First-principles data

With DFT (r2SCAN), we obtain for Al2B6P2Sb5As (space group Cm) a volume per atom of 18.3 Å³/atom. With HSEsol, we obtain for V2PdAg (space group P4/mmm) a lowest Γ-point phonon frequency excluding acoustic modes (imaginary reported as negative) of 83.58 cm⁻¹. With r2SCAN+D3(BJ), we obtain for CS2 (space group Pnma) (at 2 GPa) a lowest Γ-point phonon frequency excluding acoustic modes (imaginary reported as negative) of 34.03 cm⁻¹. Calculations on C12H4F4Cl2Se2 (space group P-1) with rVV10 (remark: doubtful: the cell isn't fully relaxed) yield a calculated minimum direct band gap of 1.456 eV. Calculations on NbTi2SiC4 (space group P3m1) with DFT (r2SCAN) yield a heat of formation of -0.23 eV atom⁻¹. With DFT-PBEsol, we obtain for Mn6FeGaO2 (space group Fm-3m) (on the lattice of Mn6FeGaN2) a calculated band gap of 0.00 eV. Calculations on RuFeZn4 (space group Pmmm) with DFT-PBEsol yield a volume per atom of 13.0 Å³/atom. Calculations on CuAuSn (space group I4/mmm) (+2% biaxial strain in the (001) plane) with HSE12s yield a density of electronic states g(E) within roughly 0.2 eV on either side of the Fermi level of 0.261 states/eV per atom and an average in-plane normal stress (+ tensile, − compressive) of 2.787 GPa. Calculations on Ir2AgCu3Al2 (space group R3m) (+2% biaxial strain in the (0001) plane) with TPSS yield a calculated band gap of 0.00 eV. Calculations on RhNi4 (space group I4/mmm) (+1% biaxial strain in the (001) plane) with rVV10 yield a density of electronic states g(E) within roughly 0.2 eV on either side of the Fermi level of 1.613 states/eV per atom, a spin polarisation near the Fermi level of -61.79 %, a largest on-site spin moment of 0.758 μ_B, an element-resolved orbital moment for the most magnetic element of 0.062 μ_B, a strain energy E_s of 1.812 meV/atom and an average in-plane normal stress (+ tensile, − compressive) of 2.158 GPa. Calculations on InCuO (space group Cmme) with DFT (r2SCAN) yield a density of electronic states g(E) within roughly 0.2 eV on either side of the Fermi level of 0.112 states/eV per atom. With DFT (r2SCAN), we obtain for MoP2 (space group C2/m) (-1.2% uniaxial strain along [001]) a volume per atom of 14.6 Å³/atom.